Calculated properties

crystal, case, theory, remark, coadsorption energy E_coads of both reactant molecules (negative = bound) [eV]
amorphous Si3N4 surface terminated with 4.3 NH2 and 4.3 NH per nm², "etch step (*N)3Si(NH2) + HF(g) + NH3(g) → (*N)3SiF + NH3(g) + NH3(g) (HF replacing NH2, with NH3 as the proton's relay), at the Si that starts bonded to N at 1.73, N at 1.73, N at 1.79 and N at 1.79 Å, whose 1.73 Å bond breaks, 1.16 nm² cell", r²SCAN+rVV10, "not checked against measurements; a proton is already shared or passed in the adsorbed state; one patch of a glass that a learned potential made; one site of one small amorphous model; the surface is metastable, as it has a lower form", -1.52